According to r²SCAN, β-CN$_{2}$Sr has a maximum phonon frequency ω$_{max}$ at the Gamma point (no NAC) of 2040 cm-1, a position of the strongest Raman peak between 120 and 400 cm⁻¹ of 233 cm-1, a Raman scattering efficiency of the strongest peak in the 120–400 cm⁻¹ range of 437.6 10⁻⁹ per cm and steradian, a differential Raman cross-section per unit volume summed over all non-LO lines between 120 and 400 cm⁻¹ of 437.6 10⁻⁹ per cm and steradian and an integrated intensity of the strongest Raman peak between 120 and 400 cm⁻¹ relative to the whole spectrum of 79 %.
At the r²SCAN level, K2Ge4O7 (R-3m) shows a maximum phonon frequency ω$_{max}$ at the Gamma point (no NAC) of 1015 cm-1, a frequency ω of the phonon with the highest infrared intensity of 716 cm-1, a strongest IR peak intensity normalized to the sum of all IR intensities of 46 %, an IR intensity of the strongest mode of 3410 km/mol per formula unit and a total IR intensity per unit volume of 33.42 km/mol per Å³.
According to r²SCAN, cubic BaCl$_{2}$ has a maximum phonon frequency ω$_{max}$ at the Gamma point (no NAC) of 164 cm-1, a position of the strongest Raman peak between 120 and 400 cm⁻¹ of 164 cm-1, a Raman scattering efficiency of the strongest peak in the 120–400 cm⁻¹ range of 147.1 10⁻⁹ per cm and steradian, a differential Raman cross-section per unit volume summed over all non-LO lines between 120 and 400 cm⁻¹ of 147.1 10⁻⁹ per cm and steradian and an integrated intensity of the strongest Raman peak between 120 and 400 cm⁻¹ relative to the whole spectrum of 100 %.
According to r²SCAN+rVV10, anti-K2NiF4-type Bi$_{2}$Ca$_{4}$O has a maximum phonon frequency ω$_{max}$ at the Gamma point (no NAC) of 328 cm-1, a Raman shift of the most intense peak of 163 cm-1, a scattering efficiency S of the strongest band at Raman shifts above 50 cm⁻¹ of 1251.7 10⁻⁹ per cm and steradian, a combined scattering efficiency of all Raman peaks above 50 cm⁻¹ (longitudinal optical phonons omitted) of 2568.5 10⁻⁹ per cm and steradian and an integrated intensity of the strongest Raman peak relative to the total above 50 cm⁻¹ (LO modes excluded) of 49 %.
According to r²SCAN, CsBiSbF7 (P1) has a maximum phonon frequency ω$_{max}$ at the Gamma point (no NAC) of 516 cm-1, a position of the strongest Raman peak between 120 and 400 cm⁻¹ of 234 cm-1, a Raman scattering efficiency of the strongest peak in the 120–400 cm⁻¹ range of 44.6 10⁻⁹ per cm and steradian, a differential Raman cross-section per unit volume summed over all non-LO lines between 120 and 400 cm⁻¹ of 176.0 10⁻⁹ per cm and steradian and an integrated intensity of the strongest Raman peak between 120 and 400 cm⁻¹ relative to the whole spectrum of 13 %.
According to r²SCAN+rVV10, calomel (ClHg) has a maximum phonon frequency ω$_{max}$ at the Gamma point (no NAC) of 266 cm-1, a position of the strongest Raman peak between 120 and 400 cm⁻¹ of 161 cm-1, a Raman scattering efficiency of the strongest peak in the 120–400 cm⁻¹ range of 2278.4 10⁻⁹ per cm and steradian, a differential Raman cross-section per unit volume summed over all non-LO lines between 120 and 400 cm⁻¹ of 3917.4 10⁻⁹ per cm and steradian and an integrated intensity of the strongest Raman peak between 120 and 400 cm⁻¹ relative to the whole spectrum of 58 %. Experimentally, ClHg (I4/mmm) has a highest zone-centre phonon of 270 cm⁻¹ (A1g symmetric Hg-Cl stretch, Raman).
According to r²SCAN, orthorhombic H$_{2}$IrLa (Cmcm) has a maximum phonon frequency ω$_{max}$ at the Gamma point (no NAC) of 1771 cm-1, a minimum optical vibrational frequency of 78 cm-1 and a vibrational frequency of hydrogen moving in phase with its own copies of 1218 cm-1.
According to r²SCAN+rVV10, orthorhombic BrF$_{2}$Sb (Pmn2$_{1}$) has a maximum phonon frequency ω$_{max}$ at the Gamma point (no NAC) of 532 cm-1, a position of the strongest Raman peak between 120 and 400 cm⁻¹ of 229 cm-1, a Raman scattering efficiency of the strongest peak in the 120–400 cm⁻¹ range of 471.5 10⁻⁹ per cm and steradian, a differential Raman cross-section per unit volume summed over all non-LO lines between 120 and 400 cm⁻¹ of 677.3 10⁻⁹ per cm and steradian and an integrated intensity of the strongest Raman peak between 120 and 400 cm⁻¹ relative to the whole spectrum of 29 %.
According to r²SCAN+D4, rhombohedral Cl$_{2}$Hg (R$\bar{3}$m) has a maximum phonon frequency ω$_{max}$ at the Gamma point (no NAC) of 217 cm-1, a Raman shift of the most intense peak of 64 cm-1, a scattering efficiency S of the strongest band at Raman shifts above 50 cm⁻¹ of 3735.1 10⁻⁹ per cm and steradian, a combined scattering efficiency of all Raman peaks above 50 cm⁻¹ (longitudinal optical phonons omitted) of 4576.9 10⁻⁹ per cm and steradian and an integrated intensity of the strongest Raman peak relative to the total above 50 cm⁻¹ (LO modes excluded) of 82 %.
According to r²SCAN+rVV10, cubic Cs$_{2}$F$_{6}$KRh (Fm$\bar{3}$m) has a maximum phonon frequency ω$_{max}$ at the Gamma point (no NAC) of 547 cm-1, a Raman shift of the most intense peak of 191 cm-1, a scattering efficiency S of the strongest band at Raman shifts above 50 cm⁻¹ of 54.0 10⁻⁹ per cm and steradian, a combined scattering efficiency of all Raman peaks above 50 cm⁻¹ (longitudinal optical phonons omitted) of 132.3 10⁻⁹ per cm and steradian and an integrated intensity of the strongest Raman peak relative to the total above 50 cm⁻¹ (LO modes excluded) of 41 %.
According to r²SCAN+rVV10, orthorhombic F$_{6}$LaSb (Amm2) has a maximum phonon frequency ω$_{max}$ at the Gamma point (no NAC) of 502 cm-1.
At the r²SCAN level, monoclinic Hg$_{2}$O$_{4}$S (P2/c) shows a maximum phonon frequency ω$_{max}$ at the Gamma point (no NAC) of 1193 cm-1, a Raman scattering efficiency of the strongest peak in the 120–400 cm⁻¹ range of 349.5 10⁻⁹ per cm and steradian, a differential Raman cross-section per unit volume summed over all non-LO lines between 120 and 400 cm⁻¹ of 787.6 10⁻⁹ per cm and steradian and an integrated intensity of the strongest Raman peak between 120 and 400 cm⁻¹ relative to the whole spectrum of 26 %.
According to r²SCAN, Li2PdGe (F-43m) has a maximum phonon frequency ω$_{max}$ at the Gamma point (no NAC) of 418 cm-1, a minimum optical vibrational frequency of 152 cm-1 and a root-mean-square vibrational frequency of 270 cm-1.
At the r²SCAN level, trigonal AlLaSi$_{2}$ (P$\bar{3}$m1) shows a maximum phonon frequency ω$_{max}$ at the Gamma point (no NAC) of 381 cm-1, a minimum optical vibrational frequency of 83 cm-1 and a root-mean-square vibrational frequency of 238 cm-1.
According to r²SCAN+rVV10, orthorhombic BrFPb (Pnma) has a maximum phonon frequency ω$_{max}$ at the Gamma point (no NAC) of 285 cm-1, a position of the strongest Raman peak between 120 and 400 cm⁻¹ of 195 cm-1, a Raman scattering efficiency of the strongest peak in the 120–400 cm⁻¹ range of 82.9 10⁻⁹ per cm and steradian, a differential Raman cross-section per unit volume summed over all non-LO lines between 120 and 400 cm⁻¹ of 141.1 10⁻⁹ per cm and steradian and an integrated intensity of the strongest Raman peak between 120 and 400 cm⁻¹ relative to the whole spectrum of 5 %.
At the r²SCAN+rVV10 level, trigonal Cl$_{6}$CoK$_{2}$Li (P$\bar{3}$m1) shows a maximum phonon frequency ω$_{max}$ at the Gamma point (no NAC) of 394 cm-1, a Raman shift of the most intense peak of 305 cm-1, a scattering efficiency S of the strongest band at Raman shifts above 50 cm⁻¹ of 479.8 10⁻⁹ per cm and steradian, a combined scattering efficiency of all Raman peaks above 50 cm⁻¹ (longitudinal optical phonons omitted) of 1156.3 10⁻⁹ per cm and steradian and an integrated intensity of the strongest Raman peak relative to the total above 50 cm⁻¹ (LO modes excluded) of 41 %.